| Crystal | Case | Theory | Remark | Result |
|---|---|---|---|---|
| an isolated pair of neutral V and Ag atoms | lowest electronic state found, relative to the separate atoms | scalar-relativistic MP2 | not checked against measurements; less sure, as one determinant describes the pair poorly | potential energy of interaction with the atoms 1.8 Å apart 2.799 eV; potential energy of interaction with the atoms 2 Å apart 0.167 eV |
| isolated system of two neutral selenium atoms | lowest electronic state found, relative to the separate atoms | scalar-relativistic ωB97M-V | not checked against measurements | potential energy of interaction with the atoms 0.6 Å apart 1051.2 eV; potential energy of interaction with the atoms 0.7 Å apart 581.7 eV; potential energy of interaction with the atoms 0.8 Å apart 338.6 eV; potential energy of interaction with the atoms 0.9 Å apart 208.5 eV; potential energy of interaction with the atoms 1 Å apart 133.5 eV; potential energy of interaction with the atoms 1.1 Å apart 86.81 eV |
| an isolated pair of neutral Mg and Si atoms | lowest electronic state found, relative to the separate atoms | scalar-relativistic r²SCAN | not checked against measurements | potential energy of interaction with the atoms 0.1 Å apart 12413.6 eV; potential energy of interaction with the atoms 0.125 Å apart 8716.8 eV; potential energy of interaction with the atoms 0.15 Å apart 6434.6 eV; potential energy of interaction with the atoms 0.2 Å apart 3806.4 eV; potential energy of interaction with the atoms 0.25 Å apart 2399.4 eV; potential energy of interaction with the atoms 0.3 Å apart 1592.9 eV |
| isolated neutral H–Hg diatomic system | lowest electronic state found, relative to the separate atoms | scalar-relativistic MP2 | not checked against measurements | potential energy of interaction with the atoms 0.3 Å apart 537.8 eV; potential energy of interaction with the atoms 0.35 Å apart 372.2 eV; potential energy of interaction with the atoms 0.4 Å apart 264.1 eV; potential energy of interaction with the atoms 0.45 Å apart 190.7 eV; potential energy of interaction with the atoms 0.5 Å apart 139.7 eV; potential energy of interaction with the atoms 0.6 Å apart 77.78 eV |
| isolated neutral Pd–Hf diatomic system | lowest electronic state found, relative to the separate atoms | scalar-relativistic ωB97M-V | not checked against measurements; lacks spin-orbit coupling, which matters here | potential energy of interaction with the atoms 1.1 Å apart 137.7 eV; potential energy of interaction with the atoms 1.2 Å apart 84.77 eV; potential energy of interaction with the atoms 1.3 Å apart 51.94 eV; potential energy of interaction with the atoms 1.4 Å apart 31.40 eV; potential energy of interaction with the atoms 1.5 Å apart 18.36 eV; potential energy of interaction with the atoms 1.6 Å apart 10.17 eV |
| isolated neutral Cu–Sr diatomic system | lowest electronic state found, relative to the separate atoms | scalar-relativistic Hartree-Fock | not checked against measurements | potential energy of interaction with the atoms 0.25 Å apart 11162.8 eV; potential energy of interaction with the atoms 0.3 Å apart 7254.4 eV; potential energy of interaction with the atoms 0.35 Å apart 4825.9 eV; potential energy of interaction with the atoms 0.4 Å apart 3370.1 eV; potential energy of interaction with the atoms 0.45 Å apart 2415.1 eV; potential energy of interaction with the atoms 0.5 Å apart 1758.2 eV |
| an isolated pair of neutral Ca and Ba atoms | lowest electronic state found, relative to the separate atoms | scalar-relativistic Hartree-Fock | not checked against measurements | potential energy of interaction with the atoms 0.7 Å apart 645.5 eV; potential energy of interaction with the atoms 0.8 Å apart 420.6 eV; potential energy of interaction with the atoms 0.9 Å apart 288.0 eV; potential energy of interaction with the atoms 1 Å apart 200.5 eV; potential energy of interaction with the atoms 1.1 Å apart 139.0 eV; potential energy of interaction with the atoms 1.2 Å apart 97.50 eV |
| isolated neutral He–Sc diatomic system | lowest electronic state found, relative to the separate atoms | scalar-relativistic MP2 | not checked against measurements | potential energy of interaction with the atoms 1.2 Å apart 7.288 eV; potential energy of interaction with the atoms 1.3 Å apart 4.886 eV; potential energy of interaction with the atoms 1.4 Å apart 3.312 eV; potential energy of interaction with the atoms 1.5 Å apart 2.298 eV; potential energy of interaction with the atoms 1.6 Å apart 1.651 eV; potential energy of interaction with the atoms 1.8 Å apart 0.970 eV |
| an isolated pair of neutral Rb and Hg atoms | lowest electronic state found, relative to the separate atoms | scalar-relativistic Hartree-Fock | not checked against measurements | potential energy of interaction with the atoms 0.35 Å apart 10088.1 eV; potential energy of interaction with the atoms 0.4 Å apart 6967.4 eV; potential energy of interaction with the atoms 0.45 Å apart 4906.5 eV; potential energy of interaction with the atoms 0.5 Å apart 3488.4 eV; potential energy of interaction with the atoms 0.6 Å apart 1886.5 eV; potential energy of interaction with the atoms 0.7 Å apart 1106.5 eV |
| isolated neutral Zn–Y diatomic system | lowest electronic state found, relative to the separate atoms | scalar-relativistic LDA | not checked against measurements | potential energy of interaction with the atoms 1.2 Å apart 53.77 eV; potential energy of interaction with the atoms 1.3 Å apart 35.58 eV; potential energy of interaction with the atoms 1.4 Å apart 23.81 eV; potential energy of interaction with the atoms 1.5 Å apart 16.07 eV; potential energy of interaction with the atoms 1.6 Å apart 10.88 eV; potential energy of interaction with the atoms 1.8 Å apart 4.907 eV |
| isolated neutral Sc–Sn diatomic system | lowest electronic state found, relative to the separate atoms | scalar-relativistic r²SCAN | not checked against measurements | potential energy of interaction with the atoms 1.2 Å apart 73.48 eV; potential energy of interaction with the atoms 1.3 Å apart 49.42 eV; potential energy of interaction with the atoms 1.4 Å apart 33.18 eV; potential energy of interaction with the atoms 1.5 Å apart 21.93 eV; potential energy of interaction with the atoms 1.6 Å apart 14.27 eV; potential energy of interaction with the atoms 1.8 Å apart 5.513 eV |
| isolated neutral Cr–Tc diatomic system | lowest electronic state found, relative to the separate atoms | scalar-relativistic CCSD(T) | not checked against measurements | potential energy of interaction with the atoms 0.7 Å apart 526.4 eV; potential energy of interaction with the atoms 0.8 Å apart 290.6 eV; potential energy of interaction with the atoms 0.9 Å apart 164.9 eV; potential energy of interaction with the atoms 1 Å apart 95.13 eV; potential energy of interaction with the atoms 1.1 Å apart 54.61 eV; potential energy of interaction with the atoms 1.2 Å apart 30.34 eV |